Calculated properties

NaBaHgBi (space group F-43m), neutral native barium interstitial (Ba(i)), 32-atom simulation cell; r2SCAN; maximum host-atom displacement: 3.438 Å
In5Al2PAs6 (space group Imm2), neutral H interstitial, 28-atom cell; r2SCAN; maximum host-atom displacement: 0.482 Å